Calculated properties

otherwise clean GaAs(111)B-2×2, reaction C2H5* → H* + C2H4(g) (β-hydride elimination; the group's β H atom goes to a surface As atom that is bonded to its site) at two atoms of one trimer (As-C2H5 and bare As), lateral cell area of 1.66 nm² by r²SCAN+rVV10 (remark: not checked against measurements; other bonds change too; the surface rearranged as it relaxed) -> reaction energy (to the separated products) 1.09 eV, reaction energy (to the adsorbed products, before desorption) 0.85 eV, desorption energy of the gaseous product 0.24 eV
surface reaction HCOOH(ads) + Br(ads) → HCOO(ads) + HBr(ads) on W(110) by r²SCAN+rVV10//rev-vdW-DF2 (remark: not checked against measurements) -> reaction energy (each species adsorbed separately) 1.55 eV
SiHCl$_{3}$* → SiHCl$_{2}$* + Cl* on CoSi(100) (Co/Si-terminated) with 1.3 nm⁻² of preadsorbed N,N'-diisopropylacetamidinate, 1.56 nm² cell, iPr-amd: N,N'-diisopropylacetamidinate by RPBE//rev-vdW-DF2 (remark: not checked against measurements) -> reaction energy (each species adsorbed separately) -1.47 eV
reaction N2* → 2 N* on Al-terminated D023-ZrAl3(110) by RPBE//rev-vdW-DF2 (remark: not checked against measurements) -> reaction energy (each species adsorbed separately) -1.90 eV
H-terminated Ge(001)-(2×1) under −1.5% biaxial strain, reaction H* + H* → H2(g) (recombinative desorption) at neighbouring atoms of two dimers in one row (Ge-H and Ge-H), lateral cell area of 2.48 nm² by RPBE//r²SCAN+rVV10 (remark: not checked against measurements) -> reaction energy (to the separated products) 1.08 eV, reaction energy (to the adsorbed products, before desorption) 1.32 eV, desorption energy of the gaseous product -0.24 eV
vitreous InGaZnO$_{4}$, reaction Ga-O + HCl → Ga-Cl + H-O of one molecule with one Ga-O bond, minimum over the sampled bonds of this type by PBE0-D3(BJ) on r²SCAN+rVV10 geometries (remark: the same calculation in r2SCAN+rVV10 missed its lab check on reaction energies; a learned potential made the glass; the search is unsure in glasses with a metal; includes a lasting rearrangement of the glass) -> reaction energy (from the free gas and the empty glass, negative if favourable) -0.65 eV
elementary step *SiI$_{3}$CH$_{2}$CHCH$_{2}$ → *SiI$_{2}$CH$_{2}$CHCH$_{2}$ + *I on the Ni/Si-terminated (010) facet of NiSi in the cell setting with b < a < c by optB88-vdW//rev-vdW-DF2 (remark: not checked against measurements) -> reaction energy (each species adsorbed separately) -1.58 eV
the reaction CuI* → Cu* + I* on Al/Cu-terminated η2-CuAl(001) (axes b < c < a) by optB88-vdW//rev-vdW-DF2 (remark: this method puts whole depositions too far uphill) -> reaction energy (each species adsorbed separately) 0.23 eV
α-AlF$_{3}$(01$\bar{1}$2) at the pentacoordinated surface site, ligand transfer F* + NbCl5 → Cl* + NbFCl4, which hands Cl to a top Al atom (originally bonded to 5 F), A = 1.92 nm² per surface cell by r²SCAN+rVV10 (remark: not checked against measurements; the ligand ends on another atom) -> reaction energy (from the most strongly bound state found to the separated products) 2.23 eV
Si(100)-(2×1) slab fully H-capped at the dimers, one H per dimer atom, etch step (*Si)2(*SiH)SiCl + Cl(g) → (*Si)(*SiH)SiCl2 + *Si• (Cl• breaking the Si-Si back bond), A = 1.18 nm² per surface cell by RPBE//r²SCAN+rVV10 (remark: not checked against measurements; without the halogen atom's spin-orbit coupling) -> reaction energy (from the separated reactants to the product) -1.14 eV
the reaction CO* → C* + O* on Ir(111) precovered with 3.9 CO per nm², 1.03 nm² cell by r²SCAN+rVV10//rev-vdW-DF2 (remark: not checked against measurements) -> reaction energy (each species adsorbed separately) 1.11 eV
the reaction Si3H8* → SiH3SiH2SiH2* + H* on Ni-terminated δ-Ni2Si(100) (axes b < a < c) precovered with 2.9 CH2CHCH2 per nm², 1.05 nm² cell by rev-vdW-DF2 (remark: not checked against measurements; the layer rearranges into a higher form than its reference, and a lower one may exist; an adsorbate has partly split; it may split as it lands) -> reaction energy (each species adsorbed separately) -0.15 eV
decomposition of adsorbed CHCHCCHC to adsorbed CHCCHC and adsorbed CH on the Rh(100) surface by rev-vdW-DF2 (remark: not checked against measurements) -> reaction energy (each species adsorbed separately) -0.61 eV
bare β-Si$_{3}$N$_{4}$(0001), reaction SiCl3* → SiCl2* + Cl* (further dissociation; following Si2Cl6 → SiCl3* + SiCl3*; the grafted Si is bonded to one N of the surface; SiCl3 = trichlorosilyl), lateral cell area of 1.50 nm² by rev-vdW-DF2//r²SCAN+rVV10 (remark: not checked against measurements; other bonds change too; the starting surface has a lower form) -> reaction energy -2.68 eV
glassy SiO_x at x = 1.5 (Si$_{44}$O$_{66}$ structural model), reaction Si-Si + HCl → Si-Cl + H-Si of one molecule with one Si-Si bond, averaged over 3 representative bonds by r²SCAN+rVV10 (remark: this method missed its lab check on reaction energies; the glass is a bond-switching model; many such bonds gave no path) -> reaction energy (from the free gas and the empty glass, negative if favourable) -0.14 eV
porous organosilicate glass (SiCOH) with a CH3:Si ratio of 2:3 (Si$_{27}$C$_{18}$O$_{45}$H$_{54}$ model), reaction Si-CH3 + H2S → Si-SH + CH4 of one molecule with one Si-CH3 bond, minimum over the sampled bonds of this type by r²SCAN on r²SCAN+rVV10 geometries (remark: the same calculation in r2SCAN+rVV10 missed its lab check on reaction energies; the glass is a bond-switching model) -> reaction energy (from the free gas and the empty glass, with the by-product removed to the gas, negative if favourable) -0.69 eV
adsorbed Si$_{2}$H$_{6}$ reacting with adsorbed Br to give adsorbed SiH$_{3}$SiH$_{2}$ plus adsorbed HBr on the Si-terminated (110) surface of Mo$_{3}$Si precovered with 7.4 Br per nm², lateral cell area: 1.35 nm² by r²SCAN+rVV10//rev-vdW-DF2 (remark: not checked against measurements; the layer rearranges into a higher form than its reference, and a lower one may exist; an adsorbed state may be short-lived) -> reaction energy (each species adsorbed separately) 0.30 eV
hydroxylated (111) surface of bixbyite-type In$_{2}$O$_{3}$, bearing 3.4 bridging OH groups per square nanometre, reaction O-H* + WF6 → O-WF5* + HF (first ligand exchange), lateral cell area of 1.78 nm² by rev-vdW-DF2//r²SCAN+rVV10 (remark: not checked against measurements) -> reaction energy (from the separated reactants to the separated products, at the best site found) -1.11 eV
bare Cu(111) surface, reaction Et* + H* → C2H6 (ligand's removal by adsorbed hydrogen; following C2H6 → Et* + H*), lateral cell area of 0.88 nm² by r²SCAN+rVV10 (remark: not checked against measurements) -> reaction energy (to the separated products) -0.39 eV, reaction energy (to the adsorbed products, before desorption) -0.67 eV, desorption energy of the gaseous product 0.27 eV
surface dissociation step AlH(CH$_{3}$)F* + * → AlH(CH$_{3}$)* + F* on Al/Ru-terminated RuAl(110) by optB88-vdW//rev-vdW-DF2 (remark: this method puts whole depositions too far uphill) -> reaction energy (each species adsorbed separately) 0.52 eV
m-HfO$_{2}$($\bar{1}$11) fluorinated to 18.3 F per nm², ligand transfer F* + AlCl(CH3)2 → Cl* + AlF(CH3)2, which hands Cl to a top Hf atom (originally bonded to 5 F and 3 O), A = 1.31 nm² per surface cell by r²SCAN+rVV10 (remark: not checked against measurements; the ligand ends on another atom; the starting site has a lower form; the surface is metastable, as it has a lower form) -> reaction energy (from the most strongly bound state found to the separated products) 1.85 eV
CH$_{3}$CH$_{2}$CH$_{2}$CH_ads → CH$_{3}$CH$_{2}$CH$_{2}$C_ads + H_ads on aluminum-terminated Ni$_{2}$Al$_{3}$(10$\bar{1}$1) by rev-vdW-DF2 (remark: not checked against measurements) -> reaction energy (each species adsorbed separately) -0.40 eV
reaction Hf(N(CH3)2)3(Cp)* + H* → Hf(N(CH3)2)2(Cp)* + HN(CH3)2* on Si-terminated HfSi(210) (axes b < c < a) by r²SCAN+rVV10//rev-vdW-DF2 (remark: this method puts whole depositions too far uphill) -> reaction energy (each species adsorbed separately) -2.07 eV
Co(tmeda)Cl$_{2}$* + SiH$_{3}$* → Co(tmeda)Cl* + SiH$_{3}$Cl* over Co/Si-terminated CoSi$_{2}$(110), tmeda: tetramethylethylenediamine by rev-vdW-DF2 (remark: this method puts whole depositions too far uphill) -> reaction energy (each species adsorbed separately) 0.29 eV
the reaction Me-amd* → CH3NC(CH3)NCH2* + H* on Ru(10-15) precovered with 17.7 Si per nm², 1.35 nm² cell, Me-amd: N,N'-dimethylacetamidinate by RPBE//rev-vdW-DF2 (remark: not checked against measurements; the surface itself rearranges; the layer rearranges into a lower form than its reference; an adsorbed state may be short-lived; the layer is metastable) -> reaction energy (each species adsorbed separately) -0.37 eV
uncovered (0001) face of alpha-phase Al$_{2}$O$_{3}$, reaction SiCl3* → SiCl2* + Cl* (further dissociation; following Si2Cl6 → SiCl3* + SiCl3*; the grafted Si is bonded to one O of the surface; SiCl3 = trichlorosilyl), lateral cell area of 1.37 nm² by r²SCAN+rVV10 (remark: not checked against measurements; the initial surface has a lower form) -> reaction energy -1.75 eV
the reaction Ti(N(CH3)2)(NH3)(Cp)* → Ti(N(CH3)2)(Cp)* + NH3* on N/Ti-terminated TiN(100) by r²SCAN+rVV10//rev-vdW-DF2 (remark: this method puts whole depositions too far uphill) -> reaction energy (each species adsorbed separately) -0.37 eV
elementary step CCHCHCC* → CHCHCC* + C* on CoAl(110) with mixed Al/Co termination by r²SCAN+rVV10//rev-vdW-DF2 (remark: not checked against measurements; the slab's lower magnetic state isn't used) -> reaction energy (each species adsorbed separately) 0.36 eV
reaction HBr* → Br* + H* on Mo/Si-terminated tetragonal MoSi$_{2}$(110) by r²SCAN+rVV10//rev-vdW-DF2 (remark: not checked against measurements) -> reaction energy (each species adsorbed separately) -1.27 eV
vitreous As$_{2}$Se$_{3}$, reaction As-Se + HCl → As-Cl + H-Se of one molecule with one As-Se bond, site selected as typical, As–Se distance 2.42 Å, first shell of 3 Se for the attacked As and 2 As for the leaving Se, As–Se–As = 100° by rev-vdW-DF2 on r²SCAN+rVV10 geometries (remark: the same calculation in r2SCAN+rVV10 missed its lab check on reaction energies; a learned potential made the glass) -> reaction energy (from the free gas and the empty glass, negative if favourable) 0.28 eV
vitreous Ta$_{2}$O$_{5}$, reaction Ta-O + CH3OH → Ta-OCH3 + H-O of one molecule with one Ta-O bond, minimum over the sampled bonds of this type by r²SCAN+rVV10 (remark: this method missed its lab check on reaction energies; a learned potential made the glass; the search is unsure in glasses with a metal; the attacked bond doesn't fully break) -> reaction energy (from the free gas and the empty glass, negative if favourable) -0.78 eV
CH$_{3}$I* dissociation to CH$_{3}$* and I* on C54-phase TiSi$_{2}$(131) with mixed Si/Ti termination (indexed with a < b < c) by r²SCAN+rVV10//rev-vdW-DF2 (remark: not checked against measurements) -> reaction energy (each species adsorbed separately) -1.64 eV